F-covered Cu(111) at a coverage of 9.1 F atoms/nm², starting from the clean surface, 0.66 nm² cell by r²SCAN+rVV10 (remark: from a provisional projection) → mean ICOHP per F–Cu bond for F adsorbed in an fcc hollow and coordinated to 3 Cu -1.17 eV, average F-Cu bond order (ICOBI) for added F at an fcc hollow site bonded to 3 Cu 0.12